formula & symmetry & experiment & method & E_form [eV/atom] \\
\hline
Tl2Pd3PtSe6 & R-3m & - & r²SCAN & -0.49 \\
Sc4GaGe3O4 & P-4m2 & - & r²SCAN & -2.25 \\
Hf2TeO6 & P-31m, no. 162 & - & r²SCAN+rVV10 & -2.76 \\
Sr2AgSb & Fm-3m & - & r²SCAN+rVV10 & -0.80 \\
lanthanum ruthenium rhodium silicide (LaRuRh2Si2) & Imma, no. 74 & - & LDA & -0.96 \\
CdAsP & P41212, no. 92 & - & HSE & -0.15 \\
Sc4Sb3Te & Cmmm, no. 65 & - & r²SCAN+rVV10 & -1.21 \\
barium praseodymium phosphide (Ba3Pr4P5) & P-3m1, no. 164 & - & r²SCAN+rVV10 & -1.41 \\
CsAg2TaTe3Se & Ama2 & - & GGA-PBEsol & -0.47 \\
Na2TaNbO4 & Pmma & - & r²SCAN & -2.48 \\
BaPtO3 (barium platinate) & P63cm, no. 185 & - & r²SCAN & -1.74 \\
TiTa2Re2 & I4/mmm & - & GGA-PBEsol & -0.39 \\
LaSbSiO6 & P-6c2, no. 188 & - & HSEsol & -2.66 \\
SnTiZrPbO6 & R3m, no. 160 & - & r²SCAN & -2.58 \\
MoTeSe & P-3m1, no. 164 & - & r²SCAN+rVV10 & -0.50 \\
Be2SeS & R3m & - & HSE & -1.05 \\
strontium bismuth bromide (Sr3Bi2Br2) & P4/nmm, no. 129 & - & r²SCAN+rVV10 & -1.48 \\
AlN (aluminum nitride) & P6122, no. 178 & AlN (hexagonal, P63mc): formation enthalpy -318 kJ/mol (298 K) & r²SCAN & -0.89 \\
Co5V3TiScLi3Ge5 & Imm2, no. 44 & - & r²SCAN+rVV10 & -0.32 \\
ZnBeTe2 & I-42d & - & HSEsol & -0.53 \\
hafnium zirconium boride (HfZrB4) & P6/mmm, no. 191 & - & r²SCAN & -1.08 \\
Li6SrBi2Te & R3m & - & HSE06+D3 & -0.96 \\
MgCoAlO4 & Imma & - & r²SCAN+U & -2.56 \\
intermetallic MgRhIn2 & Fm-3m, no. 225 & - & r²SCAN & -0.25 \\
Cd2SbAs & Pca21, no. 29 & - & r²SCAN+rVV10 & -0.11 \\
magnesium cadmium sulfide (Mg4CdS5) & R-3m, no. 166 & - & r²SCAN & -1.48 \\
KNaTaWO6 & R-3m & - & r²SCAN & -2.60 \\
BaSr3OTe3 & P4/nmm & - & r²SCAN & -2.17 \\
AlAs (aluminum arsenide) & Pbam, no. 55 & AlAs (F-43m): formation enthalpy -27 kcal/mol & r²SCAN & -0.58 \\
gallium selenide (GaSe3) & P-1, no. 2 & - & HSE & -0.42 \\
CaB2C2 & I4/mcm, no. 140 & - & r²SCAN & -0.43 \\
intermetallic ScZr2 & Cmcm, no. 63 & - & r²SCAN & -0.01 \\